Computed values

crystal; case; method; remark; result
OH-terminated amorphous SiO2 (4.1 OH nm⁻²); reaction O-H* + AlMe2(OiPr) → O-AlMe2* + iPrOH (AlMe2(OiPr) = isopropoxodimethylaluminium), supercell area 1.45 nm², p_gas = 10 Pa; transition-state theory on ωB97M-V//r2SCAN+rVV10; "r2SCAN+rVV10 missed its lab check on sticking probabilities; an upper limit; no saddle was found; one patch of a glass that a learned potential made; the slab has a lower form"; log10 of the reactive sticking coefficient at 250 °C 0.0
gas-phase protolysis MoOCl4 + (CH3)3CNH2 → MoO((CH3)3CNH)Cl3 + HCl; -; transition-state theory with Eckart tunneling on ωB97M-V//ωB97X-D3(BJ); this method missed its lab check on rates; "log10(k∞/k_coll) at 100 °C -9.4; log10(k∞/k_coll) at 200 °C -8.8; log10(k∞/k_coll) at 300 °C -8.3; log10(k∞/k_coll) at 400 °C -7.9"
Mo native oxide, modeled as a-MoO3 with 4.1 OH/nm²; reaction O-H* + SiMe3(NMe2) → O-SiMe3* + HNMe2 (SiMe3(NMe2) = (dimethylamino)trimethylsilane), supercell area 1.46 nm², p_gas = 10 Pa; transition-state theory on rev-vdW-DF2//r2SCAN+rVV10; "this method missed its lab check on sticking probabilities; a lower, reacted state exists; from a constrained structure, not a true saddle; one patch of a glass that a learned potential made; with estimated vibrations"; log10 of the reactive sticking coefficient at 250 °C -3.8
amorphous HfO2 with 6.7 OH per nm²; reaction OH* + tBuCOOH → O2CtBu* + H2O (tBuCOOH = pivalic acid), 1.19 nm² cell, gas at 10 Pa; transition-state theory on optB88-vdW//r2SCAN+rVV10; "r2SCAN+rVV10 missed its lab check on sticking probabilities; an upper limit; no saddle was found; one patch of a glass that a learned potential made; with estimated vibrations"; log10 of the reactive sticking coefficient at 250 °C 0.0
clean (100)-oriented TiN surface; "reaction [Cl]* + Ru(EtCp)2 → EtCp* + [Cl]Ru(EtCp) (Ru(EtCp)2 = bis(ethylcyclopentadienyl)ruthenium) at a full inhibitor layer of chlorotrimethylsilane (bound by SiMe3Cl → SiC3H9* + Cl*; 2.2 per nm²), less one molecule per cell,, supercell area 1.78 nm², p_gas = 10 Pa"; transition-state theory on optB88-vdW//r2SCAN+rVV10; "not checked against measurements; no saddle was found; the products lie above the transition state; with estimated vibrations"; log10 of the reactive sticking coefficient at 250 °C -19.0
the gas-phase reaction MoO2Br2 + HOSiH2OSiH2OH → MoO(OSiH2OSiH2OH)(OH)Br2; "second reactant: a molecular model of a pair of neighbouring silanols; surface modeled: silica"; transition-state theory with Eckart tunneling on ωB97M-V//ωB97X-D3(BJ); "not checked against measurements; a proton relay through the neighboring OH wasn't searched, and can be far lower; another of the model's groups binds in the highest saddle, which may lie too low"; "log10(k∞/k_coll) at 100 °C -12.6; log10(k∞/k_coll) at 200 °C -11.6; log10(k∞/k_coll) at 300 °C -10.9; log10(k∞/k_coll) at 400 °C -10.3"
hydroxylated monoclinic ZrO2(-111), with 4.5 bridging OH per nm²; reaction OH* + aniline → NHPh* + H2O, 1.33 nm² cell, gas at 10 Pa; transition-state theory on optB88-vdW//r2SCAN+rVV10; r2SCAN+rVV10 missed its lab check on sticking probabilities; log10 of the reactive sticking coefficient at 250 °C -1.2
bare ruthenium(0001); "reaction MoO2Cl2 → MoO2Cl* + Cl* at a full inhibitor layer of aniline (bound by aniline → C6H6N* + ½ H2; 1.9 per nm²), less one molecule per cell,, supercell area 1.57 nm², p_gas = 10 Pa"; transition-state theory on r2SCAN+rVV10; "not checked against measurements; an upper limit; with estimated vibrations"; log10 of the reactive sticking coefficient at 400 °C 0.0
gas-phase reaction MoF6 + cyclo[NHSiH2NHSiH2] → Mo(cyclo[NSiH2NHSiH2])F5 + HF; "second reactant: a molecular model of a silazane ring of two Si; surface modeled: silicon nitride"; transition-state theory with Eckart tunneling on ωB97M-V//ωB97X-D3(BJ); "not checked against measurements; a structure keeps a stray imaginary mode"; "log10(k∞/k_coll) at 100 °C -13.8; log10(k∞/k_coll) at 200 °C -12.1; log10(k∞/k_coll) at 300 °C -10.9; log10(k∞/k_coll) at 400 °C -10.0"
bare W(110); "reaction Si2Cl6 → Si(SiCl3)Cl2* + Cl* at a full inhibitor layer of aniline (bound by aniline → C6H6N* + ½ H2; 2.0 per nm²), less one molecule per cell,, 1.48 nm² cell, gas at 10 Pa"; transition-state theory on rev-vdW-DF2//r2SCAN+rVV10; "not checked against measurements; an upper limit; with estimated vibrations"; log10 of the reactive sticking coefficient at 400 °C 0.0
gas-phase ligand-exchange reaction TaF5 + SiH2Cl2 → TaClF4 + SiH2ClF; -; transition-state theory with Eckart tunneling on ωB97M-V//ωB97X-D3(BJ); not checked against measurements; "log10(k∞/k_coll) at 100 °C -9.5; log10(k∞/k_coll) at 200 °C -8.6; log10(k∞/k_coll) at 300 °C -8.0; log10(k∞/k_coll) at 400 °C -7.6"
the gas-phase reaction Mo(cyclo[CH2CHCHCHCHCHCH])(CO)2 + SiF(OH)(OSiH3)2 → MoH(cyclo[CH2CHCHCHCHCHCH])(OSiF(OSiH3)2)(CO)2; "second reactant: a molecular model of a silanol beside a fluoride; surface modeled: silica"; transition-state theory with Eckart tunneling on ωB97M-V//ωB97X-D3(BJ); "not checked against measurements; overstated, as the saddle lies below the reactants"; "log10(k∞/k_coll) at 100 °C -6.8; log10(k∞/k_coll) at 200 °C -7.1; log10(k∞/k_coll) at 300 °C -7.2; log10(k∞/k_coll) at 400 °C -7.3"
gas-phase reaction between WO2Cl2 and SiH2Cl2 yielding the addition product WO(SiH2ClO)Cl3; -; transition-state theory with Eckart tunneling on ωB97M-V//ωB97X-D3(BJ); "not checked against measurements; may be far slower at low pressure"; "log10(k∞/k_coll) at 100 °C -12.5; log10(k∞/k_coll) at 200 °C -11.1; log10(k∞/k_coll) at 300 °C -10.2; log10(k∞/k_coll) at 400 °C -9.6"
unpassivated (010)-oriented NiSi (Pnma axes, with b the smallest lattice constant); "reaction MoCl5 → MoCl4* + Cl* at a full inhibitor layer of (dimethylamino)trimethylsilane (bound by SiMe3(NMe2) → SiC5H14N* + ½ H2; 0.9 per nm²), supercell area 1.13 nm², p_gas = 10 Pa"; transition-state theory on optB88-vdW//r2SCAN+rVV10; "not checked against measurements; an unconfirmed saddle; the slab has a lower form; with estimated vibrations"; log10 of the reactive sticking coefficient at 400 °C 0.0
gas-phase ligand exchange Rh(Me-amd)(CO)2 + BH3 → RhH(CO)2 + BH2N(C(CH3)(NCH3))(CH3); Me-amd: N,N'-dimethylacetamidinate; transition-state theory with Eckart tunneling on ωB97M-V//ωB97X-D3(BJ); "not checked against measurements; in ωB97M-V at 300 °C it's limited by collisions, so only an upper bound; overstated, as the saddle lies below the reactants; the pair may be trapped as a complex"; "log10(k∞/k_coll) at 100 °C 0.0; log10(k∞/k_coll) at 200 °C 0.0; log10(k∞/k_coll) at 300 °C 0.0; log10(k∞/k_coll) at 400 °C 0.0"
bare copper(111); "reaction [C2F3O2]* + Ru(tmm)(CO)3 → [C2F3O2]Ru(tmm)(CO)2* + CO (Ru(tmm)(CO)3 = tricarbonyl(trimethylenemethane)ruthenium) at a full inhibitor layer of CF3COOH (bound by CF3COOH → C2O2F3* + ½ H2; 6.1 per nm²), less one molecule per cell,, supercell area 1.48 nm², p_gas = 10 Pa"; transition-state theory on optB88-vdW//r2SCAN+rVV10; "not checked against measurements; no saddle was found; the products lie above the transition state; with estimated vibrations"; log10 of the reactive sticking coefficient at 250 °C -19.7